Computed values

With DFT (r2SCAN), we obtain for a (001)-oriented surface of orthorhombic Co3 Nb1 Ti2 (Imma) (5.9 Å thick layer) a work function of 4.10 eV. Calculations on a sheet of Y2O2BrI (P4mm) (2 layers) with r²SCAN+D3(BJ) yield an electron affinity of 2.57 eV. Calculations on the (001) surface of rock-salt YS (Fm-3m) (10.9 Å film) with DFT (r2SCAN) yield a surface energy of 0.71 J/m². Calculations on monoclinic Hg2 Mg1 S3 (Cm) with DFT (PBEsol) yield a shear modulus (Hill average) of 16.15 GPa, a Young's modulus (Hill average) of 44.40 GPa, a Poisson's ratio (Hill average) of 0.375, a longitudinal speed of sound in a polycrystal of 3.687 km/s, a transverse speed of sound in a polycrystal of 1.651 km/s and an elastic Debye temperature of 191.3 K. Calculations on the (10-10) surface of Hf6AlAs2 (P-62m) (6.3 Å film) with SevenNet-l3i5 (machine-learned potential) yield a surface energy of 1.15 J/m². Calculations on a Hf dopant on a Ta site in rhombohedral C5 Cr1 Nb2 Ta2 (R-3m) (1/8 substitution) with DFT (r2SCAN) yield a lattice constant a of 3.157 Å, a lattice constant c of 37.76 Å, a mean distance from the doped site to its 6 nearest neighbours of 2.253 Å and a change in volume per atom of 0.587 %. Calculations on PrNiO2 (P4/mmm) with vdW-DF2 yield a density of states within about 0.4 eV of the Fermi level of 1.224 states/eV per atom, a spin polarisation near the Fermi level of 77.75 % and a largest spin moment on one atom of 1.950 μB. Calculations on a (010)-oriented surface of orthorhombic Bi1 O4 V1 (Pbcn) (17.8 Å thick layer) with DFT (r2SCAN) yield a surface energy of 0.34 J/m². With vdW-DF3-opt2, we obtain for a (010)-oriented surface of monoclinic Pb4 S1 Sn1 Te4 (Cm) (9.1 Å thick layer) (remark: doubtful: it includes the strain energy of another functional's geometry) a surface energy of 0.38 J/m². Calculations on neutral antisite Ta on the Nb sublattice in orthorhombic Nb2 S8 Ta1 W1 (Imm2) (supercell of 24 atoms) with r²SCAN+D3(BJ)-ATM (remark: doubtful: the cells may differ in a second way, such as a distortion that only some of them made, so their differences needn't come from the stated change) yield a density of states within about 0.4 eV of the Fermi level of 0.493 states/eV per atom. With r²SCAN+D3(BJ)+SOC, we obtain for neutral interstitial Y in tetragonal ordered YTa0.5Nb0.5Si (P-4m2) (vs. pure elements, 24 atoms/cell) (remark: doubtful: it includes the strain energy of another functional's geometry) a defect formation energy of 3.46 eV. Calculations on a (101)-oriented surface of tetragonal Ag1 Pd1 Sn4 (P4/mmm) (15.1 Å thick layer) with DFT (PBEsol) yield a density of states within about 0.2 eV of the Fermi level of 0.487 states/eV per atom. Calculations on a neutral In vacancy defect (site 3 of 4) in trigonal Ag5 Au3 In4 (P3m1) (supercell of 48 atoms) with vdW-DF3-opt1 yield a density of states within about 0.4 eV of the Fermi level of 0.305 states/eV per atom. With LAK, we obtain for monoclinic ordered Ga0.2Al0.8P0.8As0.2 (Cm) a calculated band gap of 2.23 eV. Calculations on tetragonal As1 Cu1 In2 Te2 (I-4m2) with PET-OMat-S (machine-learned potential) yield a bulk modulus of 45 GPa. Calculations on the (100) surface of AuAsTe (C2/m) (11.8 Å film) with MS0 yield a density of states within about 0.2 eV of the Fermi level of 0.449 states/eV per atom. With DFT (r2SCAN), we obtain for a neutral P vacancy defect (site 2 of 2) in tetragonal ordered In0.2Ga0.8P0.6As0.4 (I-4m2) (supercell of 30 atoms) a mean outward shift of the defect site's first shell of neighbours of -0.083 Å and a largest shift of a host atom of 0.467 Å. Calculations on a (001)-oriented surface of tetragonal O6 Ta1 Ti2 (P4_2/mnm) (4.5 Å thick layer) with DFT (PBEsol) yield an electron affinity of 3.46 eV. Calculations on a (001)-oriented surface of tetragonal Hf1 In2 (I4_1/amd) (13.4 Å thick layer) with DFT (r2SCAN) yield a surface energy of 1.21 J/m². With DFT (PBEsol), we obtain for a (10-10)-oriented surface of hexagonal Ga3 Rh1 Y2 (P6_3/mmc) (9.4 Å thick layer) a calculated band gap of 0.00 eV. With DFT-LDA, we obtain for hexagonal Be1 Cr1 S7 Y3 (P6_3) (remark: not the ground state) a calculated widest gap near the Fermi level of 0.282 eV and a calculated gap between filled and empty levels of 0.282 eV. Calculations on a (001)-oriented surface of monoclinic Br6 Ir1 K2 (C2/m) (17.8 Å thick layer) with DFT (r2SCAN) yield a net moment of 0.11 μB per atom. Calculations on an In dopant on a Nb site in trigonal Nb1 S1 (P-3m1) (1/18 substitution) with hybrid DFT (HSE06) yield a density of states within about 0.4 eV of the Fermi level of 0.457 states/eV per atom. With HSE06+D3(BJ), we obtain for a neutral Te vacancy defect in rhombohedral Cl3 Rh1 Te6 (R-3c) (vs. pure elements, 40 atoms/cell) (remark: doubtful: it includes the strain energy of another functional's geometry) a defect formation energy of 1.60 eV. Calculations on a sheet of GaS (C2/m) (1 layer) with PET-OMat-S+D3(BJ) (machine-learned potential) yield a cleavage energy of 0.28 J/m². Calculations on a neutral Ru vacancy defect in orthorhombic Ag1 O3 Ru1 (Pmmm) (vs. pure elements, 30 atoms/cell) with DFT-LDA (remark: doubtful: it includes the strain energy of another functional's geometry) yield a defect formation energy of 4.18 eV. Calculations on orthorhombic Sc2 Te3 (Fddd) with DFT-LDA (remark: doubtful: it includes the strain energy of another functional's geometry) yield an energy of formation of -1.22 eV per atom. Calculations on a (11-20)-oriented surface of trigonal ordered CsYS1.5Te0.5 (P3m1) (10.3 Å thick layer) with HISS+SOC yield a calculated smallest direct gap of 2.571 eV. Calculations on a neutral S vacancy defect (site 1 of 3) in hexagonal Be1 Cr1 La3 S7 (P6_3) (vs. pure elements, 24 atoms/cell) with r²SCAN+rVV10 (remark: not the ground state) yield a defect formation energy of 4.02 eV. With GLLB-SC, we obtain for monoclinic Ba2 Br2 C1 N1 P1 (Cm) (remark: doubtful) a mean electron mass of 2.75 electron masses. Calculations on a Fe dopant on a Ni site in tetragonal Mg1 Ni2 P2 (I4/mmm) (1/10 substitution) with MS-PBEl yield a density of states within about 0.4 eV of the Fermi level of 0.441 states/eV per atom. With hybrid DFT (HSE06), we obtain for rhombohedral B2 In1 O6 Sr1 (R-3) a density of states within about 0.4 eV of the Fermi level of 0.361 states/eV per atom.